{"formula": "Cs4HgC16", "sg": "P-3m1", "case": "wavelength: 633, thickness: 10", "xc": "PBEsol, for the best-conducting or the mean polarisation", "lowest plasmon excitation energy (polarization-averaged or polarized along the best-conducting direction) [eV]": 2.13}
{"formula": "CaLa2O3Te", "sg": "C2/m, No. 12", "xc": "DD-r²SCANH with spin-orbit coupling", "offset of the lowest direct gap above the band gap computed with DD-r²SCANH [eV]": 0.23}
{"formula": "Sc2ZrO5", "sg": "Cmcm, No. 63", "xc": "r2SCAN", "static relative permittivity": 13.6}
{"formula": "LaInTe2", "sg": "R-3m, No. 166", "xc": "r2SCAN", "crystallographic density Dx [g/cm^3]": 5.64, "decomposition energy ΔEd (compound minus competing phases) [meV/atom]": 77, "cohesive energy [eV/atom]": 3.96}